Calculated properties

| compound | symmetry | system | theory | remark | result |
|---|---|---|---|---|---|
| α-cristobalite SiO2(101) surface with 4.9 single silanol groups per nm² | - | C atom (in C8H23HfN4; bonded to 2 H, N and C; one of 2 alike) of the adsorbed product of the step O-Hf(NEtMe)3* + Me2NNH2 → O-Hf(NEtMe)2(NHNMe2)* + HNEtMe (earlier: Hf(NEtMe)4 binds at O-H and loses NEtMe as HNEtMe), 0.61 nm⁻² coverage | PBEsol ΔSCF on r²SCAN+rVV10 geometries | its lab check passed, but had no case like this; the product may have lower forms | EB(C 1s) (adsorbate-free surface E_vac = 0, calibrated to one experimental line) 290.51 eV |
| a Si dangling bond (backed by three O) with added Cl near the interface of SiO2 on Si(110) | - | 4.3 Å into the amorphous SiO2 from interface 2 | hybrid DFT (HSE06) | one site in one model; the site was built around H, so may be tight; a lower structure may be missing; not checked against measurements | passivation energy relative to Cl2 molecules (negative if exothermic) with the Fermi level at Si midgap -3.08 eV; passivation reaction energy ΔEr (products minus reactants, HCl source, 1/2 H2 by-product, EF at mid-gap of Si) -2.10 eV |
| amorphous HfO2 surface with an OH density of 6.7 nm⁻² | - | reaction O-H* + HfCp(NMe2)3 → O-Hf(C5H5)(NMe2)2* + HNMe2 (HfCp(NMe2)3 = (cyclopentadienyl)tris(dimethylamido)hafnium) at a full inhibitor layer of bis(dimethylamino)dimethylsilane (bound by SiMe2(NMe2)2 + H* → SiC4H12N* + C2H7N; 1.7 per nm²), surface cell area 1.19 nm² | r²SCAN+rVV10 | one patch of a glass that a learned potential made | interatomic distance between the reacting hydrogen and nitrogen atoms at the transition state 1.45 Å; interatomic distance between the reacting hafnium and oxygen atoms at the transition state 2.56 Å; reacting O-H distance at the transition state, shortest of 3 0.97 Å; TS O–H distance (reacting, longest of 3) 2.07 Å; interatomic distance between the reacting hafnium and nitrogen atoms at the transition state 2.28 Å |
| Cu(111) (clean surface) | - | Si atom (bonded to H and 3 C) of intact adsorbed SiHMe3, 1.14 nm⁻² coverage | r²SCAN on r²SCAN+rVV10 geometries | - | Bader charge on Si in the ground state 2.72 e; Bader charge on Si in the core-hole state, including the charge of the hole 1.63 e; gain in QTAIM electron population of the adsorbate due to the core hole (exaggerates the charge transfer) 0.44 |
| rock salt Al0.75Sc0.25N with La on 2.08% of the cation sites | - | stress-free, one quasi-random Al35Sc12LaN48 cell | DFT (LDA) | the same calculation in r2SCAN+rVV10 missed its lab check | ΔE relative to wurtzite 113.7 meV per formula unit |
| orthorhombic Hf0.5Zr0.5O2 between TiN(111) electrodes | - | model's 70 O atoms bonded to two Hf and two Zr in the orthorhombic Hf0.5Zr0.5O2 in a stack | PBEsol on r²SCAN geometries | atoms' shifts narrowly missed their lab check; one small model of the interface; the stack's own moments are left out; the shift's zero is unsure by a few tenths of an eV | mean initial-state O 1s binding-energy shift (relative to the mean line 3 to 5.5 Å from the metal in the orthorhombic Hf0.5Zr0.5O2) 0.07 eV; lowest initial-state O 1s binding-energy shift (relative to the mean line 3 to 5.5 Å from the metal in the orthorhombic Hf0.5Zr0.5O2) -0.22 eV; highest initial-state O 1s binding-energy shift (relative to the mean line 3 to 5.5 Å from the metal in the orthorhombic Hf0.5Zr0.5O2) 0.47 eV |
| MoS2 | - | PKA on the Mo sublattice, 2H polytype, bonded to 6 S, 150-atom cell at 0 K, at r2SCAN+rVV10's lattice, kicked about 3° off the line of one of its bonds, towards that neighbour, 3° from pointing at a bonded neighbour, 130° from the c axis, on a line that passes 0.1 Å from the S atom 2.4 Å ahead | r²SCAN molecular dynamics | not checked against measurements | Ed (any lasting lattice damage) 16.4 eV |
| scission by aqueous OH⁻ of the Nb–N bond in a NbO(OH)2-NHNbO(OH)2 cluster modeling the oxidized surface of niobium nitride | - | 1 M etchant, +3 explicit H2O, hydrolytic cleavage | PBE0-D3(BJ)/SMD//B3LYP-D4 | this method missed its lab check; the change with temperature is unreliable; the metal has fewer neighbors than in many solids, so may react far more easily than its film; the metal may hold too few waters; ωB97M-V's barriers on metals are below measured ones; forms with a further bridge, which can be much lower, were left out | per-bond log10 TST rate (rate in s⁻¹) for 1 M etchant at T = 80 °C 6.3 |
| bare TiN(100) surface | - | bis(ethylcyclopentadienyl)ruthenium adsorbed, surface cell area 1.16 nm² | transition-state theory on r²SCAN+rVV10 | not checked against measurements; its electronic state is in doubt | Arrhenius activation energy of molecular desorption at 250 °C 1.01 eV; log10(ν_des / s⁻¹) for desorption of the intact molecule at 250 °C 17.9; common logarithm of k_des in s⁻¹ for the molecularly adsorbed species leaving intact at 150 °C 5.9; common logarithm of k_des in s⁻¹ for the molecularly adsorbed species leaving intact at 250 °C 8.2; common logarithm of k_des in s⁻¹ for the molecularly adsorbed species leaving intact at 350 °C 9.8; common logarithm of k_des in s⁻¹ for the molecularly adsorbed species leaving intact at 450 °C 10.9 |
| a-InGaZnO4 (low density, 5.53 g/cc) | - | Zn atom (bonded to 5 O; 3.37 Å from the defect) at interstitial H (charge -1; as H on metal; nearest metals In at 1.8 Å, In at 2.0 Å, In at 3.3 Å, Zn at 3.4 Å and Ga at 3.4 Å) | HSE06 on r²SCAN geometries | such values missed their lab check; a learned potential made the glass; usually not the lowest form at this charge | C_Q (e²qQ/h) of ⁶⁷Zn -11.4 MHz |
| hydroxylated monoclinic ZrO2 (-111) surface with a bridging OH density of 4.5 nm⁻² | - | MoCl5 adsorbed on a full inhibitor layer of butylphosphonic acid (bound by BuPO3H2 + OH* → PC4H10O3* + H2O; 4.5 per nm²), less one molecule per cell,, surface cell area 1.33 nm² | transition-state theory on r²SCAN+rVV10 | not checked against measurements; the reference layer relaxed to a lower form; with estimated vibrations | Arrhenius activation energy of molecular desorption at 400 °C 0.54 eV; log10(ν_des / s⁻¹) for desorption of the intact molecule at 400 °C 16.5; common logarithm of k_des in s⁻¹ for the molecularly adsorbed species leaving intact at 250 °C 11.3; common logarithm of k_des in s⁻¹ for the molecularly adsorbed species leaving intact at 400 °C 12.5; common logarithm of k_des in s⁻¹ for the molecularly adsorbed species leaving intact at 550 °C 13.2 |
| bare Cu(111) versus methylated amorphous SiO2 (a model of SiOCH), with 2.8 Si-CH3 and 1.4 OH per nm² | - | initial uptake of bis(ethylcyclopentadienyl)ruthenium after the inhibitor (diethylamino)trimethylsilane (100 Pa; a layer with a one-molecule gap in each cell wherever it stays, which leaves SiOCH with none), precursor at 10 Pa | transition-state theory on r²SCAN+rVV10 (no better than guessing on published processes) | this method missed its lab check on sticking probabilities; first steps on ideal surfaces, not a film's selectivity; one patch of a glass that a learned potential made; the limits are for a further step that takes 1 s or no time; the slab may have a lower form; this approach missed its lab check on selectivity; uptake on Cu(111) may be too high; uptake on SiOCH may be too high | lower bound on the base-10 logarithm of the uptake rate on Cu(111) relative to SiOCH at 150 °C 16.4; upper estimate of log10 of the uptake rate on Cu(111) relative to SiOCH at 150 °C 22.8 |
| the reaction IrCl* → Ir* + Cl* on Ir(111) precovered with 5.8 I per nm² | - | 1.03 nm² cell | rev-vdW-DF2 | this method puts whole depositions too far uphill | reaction energy for separately adsorbed reactants and products -0.30 eV |
| SiH3CH3 adsorbed on Si-terminated C54-TiSi2(111) | - | - | r²SCAN+rVV10//rev-vdW-DF2 | the same calculation in rev-vdW-DF2 missed its lab check on binding energies | adsorption Gibbs free energy ΔG_ads(T, p) at T = 200 °C and p = 10 Pa, harmonic approximation 0.68 eV; adsorption Gibbs free energy ΔG_ads(T, p) at T = 300 °C and p = 10 Pa, harmonic approximation 0.90 eV; adsorption Gibbs free energy ΔG_ads(T, p) at T = 400 °C and p = 10 Pa, harmonic approximation 1.13 eV |
| CF2 adsorbed on Co(0001) | - | - | rev-vdW-DF2 | - | d(C_ads–Co_surf), shortest 1.93 Å; length of the longest F-C bond within the adsorbed species 1.38 Å |
| Cu2O(100) with 5.6×10¹⁴ cm⁻² bridging OH (copper native oxide model) | - | inhibitor layer of 3-hexyne (bound by hexyne + H* → C6H11*), surface cell area 1.43 nm², 0.7 molecules nm⁻² | r²SCAN+rVV10 | this layer may not form | fraction of the surface shadowed by the molecules' van der Waals spheres 0.25; diameter of the largest opening between the molecules 8.8 Å; average elevation of the molecules' outermost atoms above the surface 3.5 Å |
| (Sr, Zr)-codoped w-GaN with Sr on 25% and Zr on 25% of cation sites | - | 0 GPa, Ga24Sr12Zr12N48 quasirandom supercell, single configuration | hybrid DFT (HSE06) | not checked against measurements | cell length a 3.504 Å; unit-cell dimension along the c axis 5.404 Å |
| SiO2/strained-Si0.75Ge0.25(110) (in-plane lattice constant of Si) | - | O atom (bonded to 2 Si at 1.63 to 1.67 Å with an angle of 127°; 3.2 Å from the defect's centre; 0.9 Å into the amorphous SiO2 from the interface) at a Si dangling bond (backed by two Si and one Ge) (charge 0; spin moment 1 μB; 0.9 Å into the Si0.75Ge0.25 from the interface) in a stack | PBEsol ΔSCF on HSE06 geometries | atoms' shifts narrowly missed their lab check; one small model of the interface | O 1s initial-state shift referenced to the same atom without the defect -0.01 eV; final-state component of the O 1s CLS vs. the same atom in the defect-free cell -0.02 eV |
| bare W(110) | - | reaction HfCp(NMe2)3 → Hf(C5H5)(NMe2)2* + NMe2* (HfCp(NMe2)3 = (cyclopentadienyl)tris(dimethylamido)hafnium) at a full inhibitor layer of butyl(dimethylamino)dimethylsilane (bound by SiMe2(nBu)(NMe2) → SiC8H20N* + ½ H2; 2.0 per nm²), 1.48 nm² cell, gas at 10 Pa | transition-state theory on optB88-vdW//r²SCAN+rVV10 | not checked against measurements; from a constrained structure, not a true saddle; the final products' energy is unknown; with estimated vibrations | log10 of the net turnover frequency in s⁻¹ at 150 °C, neglecting competing reactions -48.3; log10 of the net turnover frequency in s⁻¹ at 250 °C, neglecting competing reactions -40.4; log10 of the net turnover frequency in s⁻¹ at 350 °C, neglecting competing reactions -35.0 |
| gaseous nitrogen trifluoride (NF3) | - | N atom (bonded to 3 F), isolated-molecule calculation | r²SCAN+rVV10 | - | nitrogen–fluorine bond length 1.38 Å |
| Ta | Im-3m, cubic | Ru in solid solution | DFT (r2SCAN) | this method missed its lab check on differences between solutes | equilibrium Ea for diffusion via vacancies, from the ground-state site 4.88 eV |
| amorphous 5:1:3 indium-gallium-zinc oxide | - | O atom (neighbours Ga at 1.80 Å (which has 4 O), In at 2.15 Å (6 O), In at 2.19 Å (6 O)), defect-free, melt-quenched sample 1, broadened by 1 eV, energy scale aligned to the experimental peak of ZnO | r²SCAN with a full core hole | such values missed their lab check; a learned potential made the glass | O K-edge XANES onset energy at σ = 0.25 Mb 532.12 eV; center of gravity of the O K-edge absorption from 528 to 548 eV 538.16 eV; X-ray absorption peak energy Ep (O K edge, 1st of 2 peaks) 534.0 eV; position of the 2nd of 2 oxygen K-edge absorption peaks 537.3 eV |
| α-Si3N4 | P31c | interstitial C | DD-RSH-CAM | a lower state may be missing; the carriers may be the host's own; a charge may not be stable; this method missed its lab check | most positive stable charge 4 e |
| Si-O bond breaking in silicon oxynitride (modeled by the cluster Si(NH2)3-OSiH3) by H2O with assistance from H3PO4 in aqueous solution | - | 3 additional explicit H₂O, etchant at 1 mol L⁻¹, associative reaction path | ωB97M-V/SMD//B3LYP-D4 | this method missed its lab check | ΔG of adduct intermediate IM4 with respect to the separate reactants at 25 °C -40.9 kJ/mol; Gibbs energy of the fifth transition state relative to the separated reactants (Si-O forms and H transfer, 25 °C) -19.3 kJ/mol; free energy of intermediate 5 (adduct) at 25 °C with respect to the separated reactants -86.3 kJ/mol; Gibbs energy of the sixth transition state relative to the separated reactants (Si-O breaks and H transfer, 25 °C) -13.1 kJ/mol; G(product complex) − G(separated reactants) at 25 °C -41.9 kJ/mol |